Simulation summary

We ran rev-vdW-DF2 on N penetration into Ru(0001) (1.7 N atoms per nm², from the lowest-energy adsorption site to the lowest-energy subsurface site at depth ≤ 2.15 Å) and found that its overall barrier height excluding zero-point energy is 2.77 eV, its zero-point energy correction to the barrier is -0.01 eV and its attempt frequency at 300 °C is 6.9e+12 s⁻¹.
When the reaction Ru(EtCp)2* → Ru(cyclo[C(CHCH3)CHCHCHCH])(EtCp)* + H* on Ru/Si-terminated CsCl-type RuSi(110) is calculated with harmonic transition-state theory on RPBE//rev-vdW-DF2, the log10(k_rev/s⁻¹) at 300 °C, per site at unit coverages is 13.1 and the log10 of the reactive sticking probability at 300 °C is -22.6.